First-principles data

[r2SCAN+rVV10] antipolar orthorhombic (Pbca) HfO2 with Al on 12.5% of the cation sites and compensating vacancies on 3.12% of the O sites, with the dopants clustered on neighbouring sites, stress-free, Hf28Al4O62 cell: effective number of nearest neighbors of Al = 5.2, average bond length l_av of Al = 1.923 Å, effective number of nearest neighbors of Hf = 6.7, average bond length l_av of Hf = 2.125 Å, effective number of nearest neighbors of O = 3.3, average bond length l_av of O = 2.094 Å